Calculated properties

YScGaN3 [P3m1], Ca substituting for Sc, 1 in 4; MACE-MPA-0 (machine-learned potential); substitution energy: 2.25 eV
marcasite-type RuSb2 [Pnnm], Pb substituting for Sb, 1 in 16; PBE (remark: doubtful: it includes the strain energy of another functional's geometry); substitution energy: 1.09 eV
Al4 As5 Ga2 P1 [Cm, No. 8], Sn_As defect (site 1 of 5), 1 in every 15 substituted; PBEsol; substitution energy: 2.15 eV
Cd2 Mg1 O6 Zn3 [Cm, No. 8], In_Cd defect (site 2 of 2), 1 in every 6 substituted; PBE; substitution energy: -0.71 eV
O5 Ta2 [Cmmm, No. 65], N_O defect (site 1 of 3), 1 in every 20 substituted; PBE (remark: doubtful: it includes the strain energy of another functional's geometry); substitution energy: 4.92 eV
ordered AlP0.75As0.25 [R3m, No. 160], Se_As defect, 1 in every 4 substituted; PBE+D3 (remark: doubtful: it includes the strain energy of another functional's geometry); substitution energy: 0.20 eV
SnGe4SeTe4 [Cm], Sb substituting for Te (site 1 of 4), 1 in 12; MACE-MPA-0 (machine-learned potential); substitution energy: 0.68 eV
Cu5 S4 Te2 Zn1 [P3m1, No. 156], Bi_Te defect (5-fold site), 1 in every 6 substituted; PBE; substitution energy: 0.47 eV
B1 N1, Si_B defect in a sheet, in-plane biaxial strain ε = +1.6%, substitution fraction 1/16; PBEsol; substitution energy: 2.79 eV
Si3CSn2 [P3m1], In substituting for Si (next to 1 Si and 3 Sn), 1 in 12; PBEsol; substitution energy: 0.59 eV
Ag1 Au1 O4 Y2 [P-6m2, No. 187], Sn_Y defect, 1 in every 8 substituted; r²SCAN; substitution energy: 6.70 eV
SrCu4As2 [R-3m], Se substituting for As, 1 in 8; PBE; substitution energy: -0.04 eV
Ni1 Si4 Ti1 [P4/mmm, No. 123], Pt_Ni defect, 1 in every 4 substituted; r²SCAN+rVV10 (remark: doubtful: it includes the strain energy of another functional's geometry); substitution energy: -0.02 eV
PtPd2 [P-3m1], Cu substituting for Pt, 1 in 9; PBEsol; substitution energy: -0.10 eV
Al1 As6 Ga1 In4 [P3m1, No. 156], Sn_In defect (site 3 of 4), 1 in every 12 substituted; LDA; substitution energy: 0.72 eV
As2 Ga1 In2 Sb1 [P3m1, No. 156], Hg_Ga defect, 1 in every 4 substituted; PW91 (remark: doubtful: it includes the strain energy of another functional's geometry); substitution energy: 0.78 eV